Simulation summary

Crystal & System & Theory & Remark & Result \\
\hline
amorphous Al$_2$O$_3$ bearing F, in a rearranged configuration & one impact of a neutral 15 eV Ar atom, θ = 0°, impact point 0.1 Å from the topmost atom, F, trajectory 0.07 Å from F sitting 1.3 Å above the top and 0.98 Å from top-level Al, T = 0 K, depth measured downward from the host's top atom, negative above it & r2SCAN molecular dynamics & the total energy wasn't well conserved; one trajectory, not a mean; a learned potential made the glass & kinetic energy of the impinging particle at a simulation time of 105.2 fs 0.38 eV; kinetic energy of the impinging particle at a simulation time of 147.1 fs 0.17 eV; kinetic energy of the impinging particle at a simulation time of 188.8 fs 0.14 eV; kinetic energy of the impinging particle at a simulation time of 229.9 fs 0.28 eV; kinetic energy of the impinging particle at a simulation time of 313.9 fs 0.35 eV; kinetic energy of the impinging particle at a simulation time of 355.9 fs 0.35 eV \\
HCO adsorbed on Ir(111) precovered with 1.9 (EtCp) per nm² & 1.61 nm² cell & rev-vdW-DF2 & - & Bader net charge Q$_{ads}$ -0.36 e; adsorption-induced work function change -0.02 eV; largest harmonic frequency of the adsorbed species 2825 cm⁻¹ \\
amorphous phase of In-Ga-Zn-O with 3:1:1 cation stoichiometry & O atom (neighbours In at 2.03 Å (which has 6 O), In at 2.05 Å (6 O), In at 2.10 Å (6 O)), defect-free quenched configuration #8, spectral broadening 1 eV, measured ZnO peak used as the energy calibration standard & r2SCAN with a full core hole & not checked against measurements; a learned potential made the glass & maximum cross-section σ$_{max}$ of the 1st of 4 O K-edge absorption peaks 0.94 Mb; O K-edge absorption cross section at the 2nd of 4 peaks 0.75 Mb; O K-edge absorption cross section at the 3rd of 4 peaks 0.70 Mb; cross section at the 4th of 4 maxima in the O K-edge XANES 0.64 Mb \\
[Ir(C$_3$H$_2$O$_4$)(H$_2$O)$_4$]+ (solvent: water) & octahedral, singlet, ligand bound by 2 carboxyl O; ligand, in any protonation state: malonate & B3LYP-D4/C-PCM with no outer waters & - & bond length r(Ir–O) to the ligand's carboxyl group 2.011 Å; shortest Ir–O(aqua) bond length 2.066 Å; max. iridium–water bond length r(Ir–O$_w$) 2.098 Å \\